- Zr₂TiPd₄Sb₄ (I-42m, No. 121), at a temperature of 600 K: r2SCAN size of cubic forces relative to harmonic forces in per cent for classical thermal motion 22, Γ_4ph as a percentage of Γ_total for heat-carrying phonons 7, percentage of lattice thermal conductivity from wave-like tunnelling 3
- AgMn2InTe4 (I-42m), at 300 K: r2SCAN+rVV10 size of cubic forces relative to harmonic forces in per cent for classical thermal motion 24, Γ_4ph as a percentage of Γ_total for heat-carrying phonons 32, percentage of lattice thermal conductivity from wave-like tunnelling 3
- Sr₈Fe₂Ru₂O₁₃ (C2/m, No. 12), at a temperature of 600 K: r2SCAN+U size of cubic forces relative to harmonic forces in per cent for classical thermal motion 24, Γ_4ph as a percentage of Γ_total for heat-carrying phonons 10, percentage of lattice thermal conductivity from wave-like tunnelling 29
- Sr2TmSbO6 (P21/c), at 300 K: r2SCAN size of cubic forces relative to harmonic forces in per cent for classical thermal motion 14, Γ_4ph as a percentage of Γ_total for heat-carrying phonons 9, percentage of lattice thermal conductivity from wave-like tunnelling 11
- ZrGeTe₄ (Cmc2₁, No. 36), at a temperature of 300 K: r2SCAN+rVV10 size of cubic forces relative to harmonic forces in per cent for classical thermal motion 19, Γ_4ph as a percentage of Γ_total for heat-carrying phonons 5, percentage of lattice thermal conductivity from wave-like tunnelling 1
- MnGeN₂ (Pna2₁, No. 33), at a temperature of 300 K: r2SCAN size of cubic forces relative to harmonic forces in per cent for classical thermal motion 15, Γ_4ph as a percentage of Γ_total for heat-carrying phonons 6, percentage of lattice thermal conductivity from wave-like tunnelling 0.00
- Sr₃Fe₂O₅Br₂ (I4/mmm, No. 139), at a temperature of 300 K: r2SCAN+U+rVV10 size of cubic forces relative to harmonic forces in per cent for classical thermal motion 16, Γ_4ph as a percentage of Γ_total for heat-carrying phonons 14, percentage of lattice thermal conductivity from wave-like tunnelling 11
- MnRhTeO₆ (P-31c, No. 163), at a temperature of 300 K: r2SCAN+U size of cubic forces relative to harmonic forces in per cent for classical thermal motion 14, Γ_4ph as a percentage of Γ_total for heat-carrying phonons 3, percentage of lattice thermal conductivity from wave-like tunnelling 3
- Sr3AlP3 (Cmce), at 300 K: r2SCAN+rVV10 size of cubic forces relative to harmonic forces in per cent for classical thermal motion 19, Γ_4ph as a percentage of Γ_total for heat-carrying phonons 6, percentage of lattice thermal conductivity from wave-like tunnelling 9
- Ba₂Se₃ (Cmc2₁, No. 36), at a temperature of 300 K: r2SCAN+rVV10 size of cubic forces relative to harmonic forces in per cent for classical thermal motion 23, Γ_4ph as a percentage of Γ_total for heat-carrying phonons 15, percentage of lattice thermal conductivity from wave-like tunnelling 28
- CdSeO₄ (Pmn2₁, No. 31), at a temperature of 300 K: r2SCAN size of cubic forces relative to harmonic forces in per cent for classical thermal motion 15, Γ_4ph as a percentage of Γ_total for heat-carrying phonons 18, percentage of lattice thermal conductivity from wave-like tunnelling 14
- AlN (F-43m, No. 216), at a temperature of 600 K: r2SCAN size of cubic forces relative to harmonic forces in per cent for classical thermal motion 17, Γ_4ph as a percentage of Γ_total for heat-carrying phonons 6, percentage of lattice thermal conductivity from wave-like tunnelling 1
- GeSi (Pmma, No. 51), at a temperature of 300 K: r2SCAN size of cubic forces relative to harmonic forces in per cent for classical thermal motion 14, Γ_4ph as a percentage of Γ_total for heat-carrying phonons 6, percentage of lattice thermal conductivity from wave-like tunnelling 0.00
- PrOI (P4/nmm, No. 129), at a temperature of 600 K: r2SCAN+rVV10 size of cubic forces relative to harmonic forces in per cent for classical thermal motion 22, Γ_4ph as a percentage of Γ_total for heat-carrying phonons 17, percentage of lattice thermal conductivity from wave-like tunnelling 3
- La3AgGeTe7 (P63), at 300 K: r2SCAN+rVV10 size of cubic forces relative to harmonic forces in per cent for classical thermal motion 19, Γ_4ph as a percentage of Γ_total for heat-carrying phonons 6, percentage of lattice thermal conductivity from wave-like tunnelling 14
- BaPd2S4 (P21/m), at 300 K: r2SCAN size of cubic forces relative to harmonic forces in per cent for classical thermal motion 18, Γ_4ph as a percentage of Γ_total for heat-carrying phonons 8, percentage of lattice thermal conductivity from wave-like tunnelling 5
- Sr₂CoO₂Cl₂ (I4/mmm, No. 139), at a temperature of 300 K: r2SCAN+U size of cubic forces relative to harmonic forces in per cent for classical thermal motion 17, Γ_4ph as a percentage of Γ_total for heat-carrying phonons 10, percentage of lattice thermal conductivity from wave-like tunnelling 5
- Ta₃Al₂C (P4₁32, No. 213), at a temperature of 300 K: r2SCAN size of cubic forces relative to harmonic forces in per cent for classical thermal motion 11, Γ_4ph as a percentage of Γ_total for heat-carrying phonons 2, percentage of lattice thermal conductivity from wave-like tunnelling 1
- Ba₂Y₃Si₂O₈F₅ (Pba2, No. 32), at a temperature of 300 K: r2SCAN size of cubic forces relative to harmonic forces in per cent for classical thermal motion 15, Γ_4ph as a percentage of Γ_total for heat-carrying phonons 11, percentage of lattice thermal conductivity from wave-like tunnelling 32
- TaCl₄ (C2/m, No. 12), at a temperature of 600 K: r2SCAN+rVV10 size of cubic forces relative to harmonic forces in per cent for classical thermal motion 23, Γ_4ph as a percentage of Γ_total for heat-carrying phonons 31, percentage of lattice thermal conductivity from wave-like tunnelling 10
- GaAlO₃ (Pna2₁, No. 33), at a temperature of 600 K: r2SCAN size of cubic forces relative to harmonic forces in per cent for classical thermal motion 18, Γ_4ph as a percentage of Γ_total for heat-carrying phonons 31, percentage of lattice thermal conductivity from wave-like tunnelling 64
- GdY₃V₄O₁₆ (C222, No. 21), at a temperature of 600 K: r2SCAN size of cubic forces relative to harmonic forces in per cent for classical thermal motion 19, Γ_4ph as a percentage of Γ_total for heat-carrying phonons 13, percentage of lattice thermal conductivity from wave-like tunnelling 21
- SrZnB₂O₅ (C2, No. 5), at a temperature of 300 K: r2SCAN size of cubic forces relative to harmonic forces in per cent for classical thermal motion 14, Γ_4ph as a percentage of Γ_total for heat-carrying phonons 16, percentage of lattice thermal conductivity from wave-like tunnelling 8
- P2TeO7 (P-1), at 600 K: r2SCAN+rVV10 size of cubic forces relative to harmonic forces in per cent for classical thermal motion 18, Γ_4ph as a percentage of Γ_total for heat-carrying phonons 31, percentage of lattice thermal conductivity from wave-like tunnelling 44